Formula	Symmetry	System	Theory	Shortest O-Ru distance [Å]
Ru	P63/mmc	Ti-O pair (Ti on Ru's site and interstitial O), 96-site supercell, 3.13 Å apart, sharing 2 host neighbours, O beside 4 Ru	r2SCAN	1.87